Calculated properties

monolayer Bi2Te3 on TaN(100) by r²SCAN+rVV10 -> ideal work of separation (unrelaxed) 1.241 J m-2, equilibrium interlayer distance deq 2.814 Å, work function Φ of the contact 3.123 eV, change in E_vac after adding the 2D layer 0.997 eV
NdHg(100)/monoclinic Ga2O3(100) interface by r²SCAN+rVV10 -> shortest nearest-neighbor distance across the interface 2.20 Å, interface dipole -0.64 eV
ZnGa2Se4(100)/hexagonal CuAlO2(10-10) stack by r²SCAN+rVV10 with HSE06 band edges -> hole barrier from ZnGa2Se4 into CuAlO2 0.02 eV, electron barrier from CuAlO2 into ZnGa2Se4 -1.06 eV
a-Sn0.8B0.2O1.38N0.35 on a GaN substrate by r2SCAN meta-GGA (remark: a learned potential made the glass) -> density ρ of the insulating film 5.535 g/cm3